crystal	case	functional	remark	Cl 2p3/2 XPS chemical shift referenced to the Cl atom bonded to Al in the free AlCl3 molecule [eV]	Cl 2p3/2 initial-state shift vs. Al-bound Cl in AlCl3(g) [eV]	final-state effect on the Cl 2p3/2 core-electron binding energy shift from Cl bonded to Al in gaseous AlCl3 [eV]
4H-SiC(0001), with one OH on each top Si atom	Cl atom (bonded to Al; accepting an H bond from O; one of 3 alike) of intact adsorbed AlCl3, coverage 1.02 per nm²	r²SCAN ΔSCF on r²SCAN+rVV10 geometries	not checked against measurements; an idealized termination	-3.62	-2.24	-1.38